First-principles data

| crystal | space group | system | theory | remark | result |
|---|---|---|---|---|---|
| anatase-type TiO2 containing 2 oxygen vacancies and 4 Ti-site Sc for every 8 formula units | - | lowest-energy configuration found, relaxed to zero stress, space group C2/m | r2SCAN+rVV10 | not checked against measurements; the anatase cell is partly reconstructed | effective coordination number of Ti 4.2; largest displacement of Ti from its ideal site 0.24 Å; largest displacement of O from its ideal site 1.23 Å |
| 5-layer stack of WSe2 in AbA CaC BcB CbC BaB stacking | - | sites labeled bottom to top, uppercase for anions and lowercase for cations | rev-vdW-DF2 | not checked against measurements | valence band maximum relative to the vacuum above -5.111 eV; conduction band minimum relative to the vacuum above -4.074 eV |
| gas-phase ion-pair formation e⁻ + HiPr-fmd → (CH3)2CHNHCHNC(CH3)2⁺ + H⁻ + e⁻ | - | parent molecule: N,N'-diisopropylformamidine | PBE0-D3(BJ)//ωB97X-D3(BJ) | not checked against measurements | thermochemical threshold energy at 0 K 8.09 eV |
| gaseous TaCl4(StBu) | - | name: (tert-butanethiolato)tetrachlorotantalum | binary-encounter-Bethe (BEB) theory on Hartree-Fock orbitals with an ωB97M-V threshold | not checked against measurements; Hartree-Fock's electronic state may differ from DFT's | total electron-impact ionization cross section at 10 eV 0.0568 Å²; total electron-impact ionization cross section at 12 eV 0.500 Å²; total electron-impact ionization cross section at 15 eV 2.94 Å²; total electron-impact ionization cross section at 20 eV 9.83 Å²; total electron-impact ionization cross section at 30 eV 19.4 Å²; total electron-impact ionization cross section at 50 eV 27.3 Å² |
| nitrided SiO2 on the 4H-SiC{0001} faces | - | O vacancy (charge +2; 5.4 Å into the amorphous SiO2 from the interface at the Si face (0001) of 4H-SiC; nearest its centre are Si at 2.5 Å, O at 2.5 Å and O at 2.6 Å) in a stack | PBEsol on HSE06 geometries | atoms' shifts narrowly missed their lab check; one small model of the interface; atoms move off their sites | initial-state O 1s binding-energy shift caused by the defect (one atom 2.8 Å from the defect's centre, the higher in value of 2 sorts there) 2.57 eV; initial-state Si 2p binding-energy shift caused by the defect (one atom 2.8 Å from the defect's centre) 1.61 eV; initial-state Si 2p binding-energy shift caused by the defect (one atom 3.0 Å from the defect's centre) 2.05 eV; initial-state O 1s binding-energy shift caused by the defect (one atom 3.3 Å from the defect's centre) 1.31 eV; initial-state O 1s binding-energy shift caused by the defect (one atom 3.4 Å from the defect's centre, the lower in value of 2 sorts there) 0.82 eV; initial-state O 1s binding-energy shift caused by the defect (one atom 3.4 Å from the defect's centre, the higher in value of 2 sorts there) 2.54 eV |
| the reaction CHC(CF3)O* → CC(CF3)O* + H* on Ru(0001) | - | - | rev-vdW-DF2 | not checked against measurements | reaction energy (each species adsorbed separately) -0.16 eV |
| sphalerite ZnSe | - | Al_Zn defect, charge +1, Td symmetry, atom: the defect's Al, with 4 Se as neighbours | r²SCAN | - | single-atom (Einstein) wavenumber (stiffest axis, with all other atoms held) 323 cm-1; single-atom (Einstein) wavenumber (middle axis, with all other atoms held) 323 cm-1; single-atom (Einstein) wavenumber (softest axis, with all other atoms held) 323 cm-1 |
| the reaction MoO(OH)* → MoO2* + H* on Si-terminated Mo3Si(110) | - | - | r2SCAN+rVV10//rev-vdW-DF2 | this method puts whole depositions too far uphill | reaction energy (each species adsorbed separately) -0.29 eV |
| Ta(CH3O)2(NH) adsorbed on N-terminated ε-TaN(10-11) | - | - | rev-vdW-DF2 | - | net Bader charge on the adsorbate -0.42 e; work function change on adsorption (one adsorbate per 1.12 nm²) -0.90 eV; highest harmonic wavenumber of the adsorbate 3295 cm-1 |
| pyridine adsorbed on TiN(111), with a full layer of O in the places of the next N, and H on one O in three | - | intact molecule, surface coverage 1.08 nm^-2 | vdW-DF2 | not checked against measurements; an idealized termination | adsorption energy (negative if bound) -0.72 eV |
| an isolated pair of neutral P and Ar atoms | - | lowest electronic state found, relative to the separate atoms | scalar-relativistic CCSD(T) | not checked against measurements | interaction energy (1.6 Å apart) 7.593 eV; interaction energy (1.8 Å apart) 4.217 eV; interaction energy (2 Å apart) 2.784 eV; interaction energy (2.2 Å apart) 2.168 eV; interaction energy (2.4 Å apart) 1.260 eV; interaction energy (2.6 Å apart) 0.686 eV |
| ZrAl | #63 | zirconium-on-aluminum-site plus aluminum monovacancy pair | r2SCAN + transition-state theory with r2SCAN vibrations | this method missed its lab check on diffusion in compounds; a lower path may exist; uses lower magnetic states in which it wasn't relaxed | log10 of the defect's own diffusion coefficient in cm²/s at 300 °C (along b) -23.1 |
| hexagonal GaN | - | Va_Ga–O_N center, charge 0, spin 1, about Cs symmetry, nucleus: Ga with 4 N at 1.87 to 1.99 Å, 3.3 Å from the atom with the most spin, mean of 2 alike | DD-PBE0 on HSE06 geometries | the ground state is unsure; the isotropic part lacks core polarization | isotropic ⁶⁹Ga hyperfine coupling a -11.2 MHz; axial ⁶⁹Ga hyperfine coupling b (A∥ = a + 2b) -0.30 MHz |
| aqueous-phase oxidation of GeH3-SnH3 (a cluster representing GeSn) at the Ge-Sn bond by the HO2⁻ ion | - | extra explicit H2O: 3, etchant: 1 mol/L, mechanism: one-step oxidation | LC-ωPBE-D3(BJ)/SMD//B3LYP-D4 | this method missed its lab check | Gibbs energy of the reactant complex relative to the separated reactants (25 °C) 16.5 kJ/mol; Gibbs energy of the transition state relative to the separated reactants (Ge-O forms, Sn-O forms, Ge-Sn breaks, O-O breaks and H transfer, 25 °C) 134.0 kJ/mol; Gibbs energy of the product complex relative to the separated reactants (25 °C) -323.3 kJ/mol |
| InGaZnO4 (amorphous) | - | O atom (bonded to 3 In; 3.78 Å from the defect) at interstitial H (charge -1; as H on metal; nearest metals In at 1.8 Å, In at 1.8 Å, Ga at 2.7 Å, Ga at 3.1 Å and In at 3.2 Å) | r²SCAN | not checked against measurements; a learned potential made the glass; usually not the lowest form at this charge; without the cell's charged background, about 0.2 eV higher per unit of positive charge; with the core hole its sign may differ | initial-state O 1s binding-energy shift (relative to its element's mean in the defect-free film) -0.44 eV; initial-state O 1s binding-energy shift (relative to the same atom without the defect) -0.01 eV |
| YCoC2 | #38 | crystal structure from r²SCAN, cell edges a, b, c in order of increasing length | HSE06 + Boltzmann transport with a constant mean free path | the same calculation in r2SCAN missed its lab check; the mean Hall coefficient's sign depends on the scattering that is assumed | ordinary weak-field Hall coefficient at 295 K (negative if electron-like) (field along a) 11.4 ×10⁻¹⁰ m³/C; ordinary weak-field Hall coefficient at 295 K (negative if electron-like) (field along b) -1.65 ×10⁻¹⁰ m³/C; ordinary weak-field Hall coefficient at 295 K (negative if electron-like) (field along c) -19.6 ×10⁻¹⁰ m³/C; ordinary weak-field Hall coefficient at 295 K (negative if electron-like) (averaged over directions) -3.29 ×10⁻¹⁰ m³/C |
| CCHCCHCHCHCO* dissociation into CHCHCHCCHC* and CO* on Rh(111) | - | - | harmonic transition-state theory on rev-vdW-DF2 | this method missed its lab check on barriers | log10 of the forward rate constant in s⁻¹ (200 °C) 6.4; log10 of the forward rate constant in s⁻¹ (300 °C) 7.8; log10 of the forward rate constant in s⁻¹ (400 °C) 8.7; log10 of the backward rate constant in s⁻¹ (300 °C, per site at unit coverages) 1.8 |
| migration of atomic nitrogen out toward the Al-terminated (001) face of θ-phase CuAl2 | - | N coverage 9.6 nm⁻² (7 per cell), least strongly bound atom, lowest-energy site at depth 2.15–4.3 Å → lowest-energy subsurface site at depth ≤ 2.15 Å, others stay on the surface | RPBE on rescaled rev-vdW-DF2 geometries | not checked against measurements; the layer reconstructs the surface, and other reconstructions may be lower; a whole plane shifted sideways, so it may depend on the slab's size; metastable, as a structure with another adatom moved lies lower; a lower minimum on the inner side makes the barrier from there higher; the saddle leads to a state with another adatom moved | overall barrier (without zero-point energy) 1.08 eV |
| Si-doped wurtzite Al0.67Sc0.33N with Si on 12.5% of cation sites and charge-compensating vacancies on 4.17% of cation sites | - | cell and ions relaxed to zero stress, single Al24Sc16Si6N48 SQS cell | r²SCAN | the same calculation in HSE06 missed its lab check | calculated band gap (counting any defect levels) 2.73 eV |
| Kr + Mo system (two neutral atoms in free space) | - | lowest electronic state found, head-on collision, vs. center-of-mass energy | scalar-relativistic ωB97M-V | not checked against measurements | distance of closest approach (at 1 eV) 2.443 Å; distance of closest approach (at 3 eV) 2.094 Å; distance of closest approach (at 10 eV) 1.756 Å; distance of closest approach (at 30 eV) 1.470 Å; distance of closest approach (at 100 eV) 1.163 Å; distance of closest approach (at 300 eV) 0.900 Å |
| amorphous indium gallium zinc oxide with an atomic ratio of In:Ga:Zn = 2:2:1 | - | 28 In atoms, non-defective cell, melt-quench realization 6 | r²SCAN | not checked against measurements; a learned potential made the glass | mean initial-state In 1s binding-energy shift (of the 18 bonded to 5 O, relative to the mean of all) 0.00 eV; mean initial-state In 1s binding-energy shift (of the 9 bonded to 6 O, relative to the mean of all) -0.06 eV |
| neutral hydrolysis of the Si-N bond in the silicon oxynitride cluster model Si(OSiH3)2(OH)-NHSiH3 in water | - | associative reaction in pure water with 3 more waters included explicitly | ωB97M-V/SMD//B3LYP-D4 | this method missed its lab check; ωB97M-V's Si-N barriers are far below those from measured etch rates | gas-phase electronic part of the Gibbs energy barrier at 25 °C 13.2 kJ/mol; continuum solvation part of the Gibbs energy barrier at 25 °C -3.7 kJ/mol; zero-point part of the Gibbs energy barrier at 25 °C 16.9 kJ/mol; thermal enthalpy part of the Gibbs energy barrier at 25 °C -7.9 kJ/mol; entropic (-TΔS) part of the Gibbs energy barrier at 25 °C 64.6 kJ/mol |
| wurtzite GaN with B on 16.7% of the cation sites | - | (0001) film at -3% biaxial strain, one quasi-random Ga40B8N48 cell | GGA-PBEsol | not checked against measurements | electromechanical coupling kt² 0.1 % |
| amorphous SiO2 with 4.1 OH per nm² | - | F atom (bonded to Si of the surface) of reacted WF6 (split into F5W (on O) and F (on Si)), coverage 0.69 per nm² | PBEsol ΔSCF on r2SCAN+rVV10 geometries | its lab check passed, but had no case like this; one small patch, and a learned potential made the glass; the surface is metastable, as it has a lower form; other products may be lower | core-level F 1s binding energy (from the vacuum level of the adsorbate-free surface, calibrated to one measured line) 692.40 eV |